Calculated properties

## cubic Na4Tl4Al6Si6O24BrF [P23], temperature: 300
Boltzmann equation in PET-MAD, on a structure that the potential relaxed and DFT didn't results
mean lattice thermal conductivity at 300 K by the Boltzmann equation in a learned potential: 1.01 W/(m K)
lattice thermal conductivity in its best direction at 300 K by the Boltzmann equation in a learned potential: 1.01 W/(m K)
lattice thermal conductivity in its worst direction at 300 K by the Boltzmann equation in a learned potential: 1.01 W/(m K)
ratio of the best direction's lattice thermal conductivity to the worst's at 300 K by the Boltzmann equation in a learned potential: 1.00
mean lattice thermal conductivity with one isotope of each element at 300 K by the Boltzmann equation in a learned potential: 1.02 W/(m K)
mean width of the phonons, as a share of their frequency, at 300 K by the Boltzmann equation in a learned potential: 6.80 %

## EuTa2WS6 [P6322], temperature: 300
Boltzmann equation in PET-OMat, on a structure that the potential relaxed and DFT didn't results
mean lattice thermal conductivity at 300 K by the Boltzmann equation in a learned potential: 6.55 W/(m K)
lattice thermal conductivity in its best direction at 300 K by the Boltzmann equation in a learned potential: 8.73 W/(m K)
lattice thermal conductivity in its worst direction at 300 K by the Boltzmann equation in a learned potential: 2.19 W/(m K)
ratio of the best direction's lattice thermal conductivity to the worst's at 300 K by the Boltzmann equation in a learned potential: 3.99
mean lattice thermal conductivity with one isotope of each element at 300 K by the Boltzmann equation in a learned potential: 6.75 W/(m K)
mean width of the phonons, as a share of their frequency, at 300 K by the Boltzmann equation in a learned potential: 0.41 %